Computed values

CsZnPuTe3 (#63) was studied in r²SCAN+rVV10, where its effective density of states in the valence band at room temperature equals 8.4e+18 per cm³, its spacing between the uppermost valence band and the next one of like spin equals 0.15 eV and its depth of the opposite-spin valence-band top below the VBM equals 0.66 eV.

Within r²SCAN+U, NaCrGe2O6 (C2/c) is found to have a magnetic moment per atom of 0.3 Bohr magnetons per atom.

Hf2Ni2Rh4C (#139) was studied in r²SCAN, where its real part ε_1 of the complex permittivity for 633 nm light equals 14 and its imaginary permittivity ε″ at 633 nm equals 32.

Within r²SCAN, SrMgSn (#129) is found to have a main component V_zz of the EFG tensor at Sr of 2.21 ×10²¹ V/m², an asymmetry parameter η of the Sr EFG tensor of 0.00, an abs(C_Q) for Sr of 16.3 MHz, a highest ν_NQR(Sr) of 2.71 MHz, a main component V_zz of the EFG tensor at Mg of -0.23 ×10²¹ V/m² and an asymmetry parameter η of the Mg EFG tensor of 0.00.

Hf2FeAl3 (#194) was studied in r²SCAN, where its DOS(E_F) (with SOC) equals 0.56 per eV per atom and its SOC-corrected cohesive energy equals 5.04 eV/atom.

Within r²SCAN, RbNi4As3 (#123) is found to have an absorption cross section per unit volume of a small sphere in water from 400 to 700 nm of 27 μm²/μm³ and an absorption cross section per unit volume of a small sphere in water from 700 to 1350 nm of 6.5 μm²/μm³.

ScW2Mo3 (P4/mmm) was studied in r²SCAN, where its mean net atomic charge of Sc from Bader analysis equals 1.32 e, its mean net atomic charge of W from Bader analysis equals -0.09 e and its mean net atomic charge of Mo from Bader analysis equals -0.38 e.

Within r²SCAN+rVV10, C5H8LiNO4 (#19) is found to have a ΔE(VB1–VB2) of 0.00 eV.

Within r²SCAN, BaZr5N7 (Cmcm) is found to have a Ba 5d partial density of states at the Fermi level per eV per Ba atom of 0.053, a Zr 4d partial density of states at the Fermi level per eV per Zr atom of 0.30 and a N 2p partial density of states at the Fermi level per eV per N atom of 0.046.

Within r²SCAN+rVV10, SrSn3Se4 (#6) is found to have an E_hull of 31 meV per atom, a cohesive energy of 3.82 eV/atom, a density of 5.69 g/cm3 and a formation energy per atom including spin-orbit coupling of -0.917 eV/atom.

Ni2TiGa (#194) was studied in r²SCAN, where its mean net atomic charge of Ni from Bader analysis equals -0.79 e, its mean net atomic charge of Ti from Bader analysis equals 1.48 e and its mean net atomic charge of Ga from Bader analysis equals 0.09 e.

Mn4In4Se5S5 (#8) was studied in r²SCAN+rVV10, where its stiffness matrix element C44 equals 25.2 GPa, its stiffness matrix element C55 equals 14.4 GPa, its stiffness matrix element C66 equals 9.5 GPa, its stiffness matrix element C15 equals 2.7 GPa, its stiffness matrix element C25 equals -0.4 GPa and its stiffness matrix element C35 equals -11.8 GPa.

V6Rh5Ir (#12) was studied in r²SCAN, where its D(E_F) equals 0.51 per eV per atom.

CuNi2IrO6 (#1) was studied in r²SCAN+U, where its E_hull equals 67 meV per atom, its density equals 7.67 g/cm3 and its formation energy per atom including spin-orbit coupling equals -0.954 eV/atom.

Within r²SCAN, TiNiPt2 (#139) is found to have a wavelength at the reflectance minimum of 740 nm and a reflectance at the dip of 51 %.

Sc4Rh2ZnGa (#166) was studied in r²SCAN, where its interband ε_2 at 3 eV equals 11 and its interband ε_2 at 5 eV equals 13.

Pr12Re5C15 (P-62m) was studied in r²SCAN, where its compression modulus equals 117 GPa.

Ba2CaUO6 (#14) was studied in r²SCAN + spin-orbit coupling, where its VB spin splitting equals 0.00 meV, its linear-in-k valence-band spin-splitting parameter equals 0.00 eV Å, its conduction band spin-splitting energy equals 0.00 meV and its spin-splitting parameter α of the conduction band equals 0.00 eV Å.

C13H12BrCl2NO5 (#2) was studied in r²SCAN+rVV10, where its abs(C_Q) for Br equals 609 MHz and its highest ν_NQR(Br) equals 305 MHz.

Sr3CoO5 (I4/mcm) was studied in r²SCAN+U, where its magnetic moment per atom equals 0.0 Bohr magnetons per atom.

Mn5Si3 (#140) was studied in r²SCAN, where its Mn 3d partial density of states at the Fermi level per eV per Mn atom equals 0.63 and its Si 3p partial density of states at the Fermi level per eV per Si atom equals 0.16.

Within r²SCAN, ScRh2Ir (#65) is found to have a Bader volume averaged over Sc sites of 9.4 Å^3, a Bader volume averaged over Rh sites of 16.3 Å^3 and a Bader volume averaged over Ir sites of 17.2 Å^3.

Within r²SCAN, Ba2SrIn (#99) is found to have a volume of 50 Å^3/atom.

Within r²SCAN, Zr2GaBi3 (P-4m2) is found to have a lightness in the CIE L*a*b* color space of 77, an a* of -2, a CIELAB b* of -2 and a CIELAB chroma of 3.

Cs2RbOsO4 (C2) was studied in r²SCAN, where its local magnetic moment on Os equals 0.33 Bohr magnetons.

CaAuScTe3 (#11) was studied in r²SCAN + spin-orbit coupling, where its VB spin splitting equals 0.00 meV, its linear-in-k valence-band spin-splitting parameter equals 0.00 eV Å, its conduction band spin-splitting energy equals 0.00 meV and its spin-splitting parameter α of the conduction band equals 0.00 eV Å.

Al2C (#194) was studied in r²SCAN, where its Bader volume averaged over Al sites equals 7.5 Å^3 and its Bader volume averaged over C sites equals 19.8 Å^3.

Within r²SCAN, SrBePF (#129) is found to have a ΔH_f of -2.1 eV/atom.

Within r²SCAN, Zr2RhIrGe2 (#26) is found to have a per-atom electron population of the occupied Zr(4d) states of 3.0, an occupied Zr 4d band centre relative to E_F of -2.50 eV, a per-atom electron population of the occupied Rh(4d) states of 8.3, an occupied Rh 4d band centre relative to E_F of -3.01 eV, a per-atom electron population of the occupied Ir(5d) states of 8.0 and an occupied Ir 5d band centre relative to E_F of -3.26 eV.

Ni2In-type Rb2S was studied in r²SCAN+rVV10, where its stiffness matrix element C11 equals 42.5 GPa, its stiffness matrix element C12 equals 30.3 GPa, its stiffness matrix element C13 equals 8.5 GPa, its stiffness matrix element C33 equals 30.3 GPa and its stiffness matrix element C44 equals 13.4 GPa.

Within r²SCAN + spin-orbit coupling, KTlZrS3 (P21/m) is found to have a VB spin splitting of 0.00 meV, a linear-in-k valence-band spin-splitting parameter of 0.00 eV Å, a conduction band spin-splitting energy of 0.00 meV and a spin-splitting parameter α of the conduction band of 0.00 eV Å.

Y2PdGe3 (#191) was studied in r²SCAN, where its Bader volume averaged over Y sites equals 16.2 Å^3, its Bader volume averaged over Pd sites equals 23.6 Å^3 and its Bader volume averaged over Ge sites equals 22.6 Å^3.